Calculated properties

Sc₄IrBi₂(100) surface (I4/mcm), 11.0 Å film
functional: GGA-PBEsol
electronic density of states near the Fermi level (within about 0.2 eV): 0.702 states/eV per atom

cadmium oxide (CdO) (I4/m), (110) surface, 12.8 Å film
functional: vdW-DF3-opt2
remark: doubtful: it includes the strain energy of another functional's geometry
specific surface energy: 0.5 J/m^2
lab value: CdO (Fm-3m): mean surface energy 0.5 J/m² (rough surface enthalpy from heat of dissolution of powder, heat of solution calorimetry)

Ta₄NbMo (Amm2)
functional: GGA-PBEsol
electronic density of states near the Fermi level (within about 0.4 eV): 1.149 states/eV per atom
mixing energy relative to Nb₅Mo and Ta₅Mo in the Cmmm structure: -8.831 meV per atom

Ca₂Pd₆As₃(10-10) surface (P-62m), 18.9 Å film
functional: MGGAC
electronic density of states near the Fermi level (within about 0.2 eV): 0.303 states/eV per atom

B1 chromium nitride, Na(Cr) defect, 1 in 16
functional: BEEF-vdW
remark: not the ground state
electronic density of states near the Fermi level (within about 0.4 eV): 0.814 states/eV per atom
spin polarization P close to the Fermi level: 58.96 %
largest local spin magnetic moment μ_spin: 2.329 Bohr magnetons

thallium chloride (TlCl) (Fm-3m), (001) surface, 12.7 Å film
functional: r2SCAN meta-GGA
specific surface energy: 0.1 J/m^2

open-framework silicon (Si24) (Cmcm), S(Si) defect (site 1 of 3), 1 in 60
functional: HSE06 hybrid DFT
computed largest spacing between adjacent energy levels near the Fermi level: 0.480 eV
computed HOMO-LUMO gap: 0.082 eV
lab value: undoped Si (Si24, orthorhombic, Cmcm): band gap 1.3 eV (direct, approximate value)

PtCu₈(001) surface (I4/mmm), 7.3 Å film
functional: mBEEF
remark: doubtful: it includes the strain energy of another functional's geometry
specific surface energy: 1.5 J/m^2

CuSiO3 (Pmma), Fe substituting for Cu, 1 in 8
functional: LDA+U
remark: not the ground state
total magnetization of the cell: 11 Bohr magnetons
largest local spin magnetic moment μ_spin: 3.661 Bohr magnetons

NbW₃ (Fm-3m), V(Nb)⁰ defect, 32-atom cell
functional: MS1
electronic density of states near the Fermi level (within about 0.4 eV): 0.542 states/eV per atom

HfCoNiGa (F-43m), Ge(Ga) defect, 1 in 8
functional: GGA-PBEsol
electronic density of states near the Fermi level (within about 0.4 eV): 0.804 states/eV per atom
largest local spin magnetic moment μ_spin: 0.000 Bohr magnetons

Rb₂CuAuCl₂Br₄(100) surface (I4/mmm), 7.4 Å film
functional: HISS
E_vac − E_CBM: 5.2 eV

TiPSe₄ (P2/m)
functional: DFT-LDA
electronic density of states near the Fermi level (within about 0.4 eV): 0.395 states/eV per atom

Al₂AsSb(010) surface (R-3m), 5.7 Å film
functional: GGA-PBEsol
specific surface energy: 0.9 J/m^2

BeAg₂SiSe₄ (I-4), Zn(Ag) defect (site 1 of 2), 1 in 10
functional: BEEF-vdW
remark: doubtful: it includes the strain energy of another functional's geometry
substitutional energy: 0.7 eV

alpha-Si3N4 (P31c)
functional: SevenNet-0 (machine-learned potential)
ΔH_f: -1.1 eV/atom
lab value: formation enthalpy -828.9 kJ/mol (α)

Rb₄GaI₅(100) surface (I4), 11.2 Å film
functional: GGA-PBEsol
specific surface energy: 0.1 J/m^2

ZnP2 (Pna21), (100) surface, 4.6 Å film
functional: PBEsol+D3(BJ)
E_vac − E_CBM: 3.5 eV

BaMgIn₃ (I-4m2)
functional: mTASK
electronic density of states near the Fermi level (within about 0.2 eV): 0.268 states/eV per atom

potassium hexafluoroarsenate (KAsF₆) (C2/m), (001) surface, 16.8 Å film
functional: DFT-LDA
ionization potential (IP): 9.8 eV

Sr₆Rh₂Ag(11-20) surface (P-31m), 14.7 Å film
functional: r2SCAN meta-GGA
work function: 2.4 eV

Mo₂SSeTe₂, Bi(Se) defect in a sheet, 1 in 6
functional: r2SCAN meta-GGA
total magnetization of the cell: 1 Bohr magnetons
largest local spin magnetic moment μ_spin: 0.246 Bohr magnetons

NaCl-type tin selenide, N(Se) defect, 1 in 16
functional: SOGGA
remark: doubtful
substitutional energy: 2.2 eV

BaW₄O₁₂ (Im-3m), Ti(W) defect, 1 in 8
functional: GGA-PBEsol
electronic density of states near the Fermi level (within about 0.4 eV): 0.118 states/eV per atom